{"formula": "interstitial O near the interface of amorphous HfO2 on amorphous In2O3", "case": "0.3 Å into the amorphous HfO2 from interface 2, bonded to 1 Hf + 2 O at charge +2, bonded to 3 Hf at charge -2", "xc": "HSE06", "remark": "one site in one model; shallow levels aren't counted; includes a wider rearrangement of the stack; its depth differs with its charge", "equilibrium charge state for E_F = E_VBM of a-In2O3 [e]": 2, "thermodynamically stable charge state for E_F at the a-In2O3 CBM [e]": -2}